Computed values

Within PET-MAD-S 1.6 (machine-learned potential), LaZrAs in P4/nmm is found to have a cell volume per atom of 25 Å³ per atom. BaSnF6 in R-3m (same cell size and shape as BaIrF6) was studied in GGA-PBEsol, where its softest optical mode frequency at q = 0 (negative if unstable) equals -57.96 1/cm. LiFeF6 in R-3 (+5.4% shear strain between [0001] and [11-20]) was studied in PBEsol0, where its calculated band gap Eg equals 4.8 eV. Within HSE, SrYAu2Ga2 in P-3m1 (remark: doubtful: it includes the strain energy of another functional's geometry) is found to have an enthalpy of formation of -0.8 eV atom⁻¹. Ag3In2 in P-3m1 was studied in r2SCAN+SOC, where its near-Fermi-level density of states (DOS, window half-width ≈ 0.2 eV) equals 0.253 states/eV per atom. Within r²SCAN, CdB2O4 in Cccm is found to have a cell length a of 4.035 Å, a b of 8.060 Å, a unit-cell edge length c of 8.074 Å, a calculated density of 5.009 g/cm³, a nearest-neighbor distance averaged over all atoms of 1.605 Å and a shortest bond length from B to its first coordination sphere of 1.463 Å. β-Ag2CdI4 in I-42m was studied in HISS, where its calculated band gap Eg equals 3.4 eV. Within r²SCAN, Y3AlN in Pm-3m is found to have a cell volume per atom of 22 Å³ per atom. Sc2TiAlN in P4/mmm was studied in GGA-PBEsol, where its enthalpy of formation equals -1.1 eV atom⁻¹. Within r2SCAN+D3(BJ), ZrTe2S6 in C2/m (-2% equibiaxial strain in (001)) is found to have a cell volume per atom of 24 Å³ per atom. Within r²SCAN, BaSrCuO2Se in I4/mmm is found to have a near-Fermi-level density of states (DOS, window half-width ≈ 0.4 eV) of 0.321 states/eV per atom, a highest Γ-point phonon frequency of the simulation cell of 474.6 1/cm and an alloy formation enthalpy from the P4/mmm parent compounds Ba2CuO2Se and Sr2CuO2Se of 16.28 meV per atom. Within PET-OMat-S (machine-learned potential), Nb3Ge5As in C2 (remark: without LO-TO splitting) is found to have a top zone-centre optical mode of 249 1/cm. Within HSE, MgTiPt6 in P4/mmm is found to have an enthalpy of formation of -0.9 eV atom⁻¹. Within WC, Ta3Rh5 in Cmmm (-0.8% biaxial strain in the (001) plane) is found to have a calculated band gap Eg of 0.0 eV. Within PET-OMAD-S (machine-learned potential), RbLiGa2S4 in I-4 (+3% biaxial strain in the (100) plane) is found to have a strain energy Es of 6.285 meV per atom and an avg. in-plane stress (+ = tension) of 1.386 GPa. ZnHg2S3 in Cc was studied in GGA-PBEsol (remark: without LO-TO splitting), where its top zone-centre optical mode equals 308 1/cm. Within r2SCAN+D3(BJ), Al4S4TeSe in Cm is found to have an average distance from Se to its 3 nearest neighbors of 2.491 Å and an average distance from Te to its 3 nearest neighbors of 2.672 Å. Within GGA-PBEsol, Ba4Tl3InBi4 in Cm (same cell size and shape as Ba4Tl3InSb4) (remark: without LO-TO splitting) is found to have a top zone-centre optical mode of 120 1/cm. Within GGA-PBEsol, ordered Ti3ZnAl1.5In0.5 in I4mm is found to have a calculated band gap Eg of 0.0 eV. Within PBE0-1/3, monoclinic HfO2 (shear strain of +2.25% between the [001] and [010] directions) is found to have a calculated band gap Eg of 7.2 eV. Measurements on unstrained HfO2 (monoclinic, P21/c) find a band gap of 6.0 eV (approximate). MoAu2Cu in P4/mmm was studied in r²SCAN, where its near-Fermi-level density of states (DOS, window half-width ≈ 0.2 eV) equals 0.630 states/eV per atom. Within r2SCAN+rVV10, PtSnSeS2 in C2/m (-2.25% equibiaxial strain in (010)) is found to have a maximum first-shell bond length around sulfur of 2.430 Å and a strain perpendicular to the (010) plane of 0.614 %. Within MACE-MPA-0 (machine-learned potential), Au2AgSn in I-4m2 is found to have a bulk elastic modulus of 87 GPa. BaFe2C2 in I4/mmm (-1.5% equibiaxial strain in (001)) was studied in r²SCAN (remark: without LO-TO splitting), where its top zone-centre optical mode equals 624 1/cm.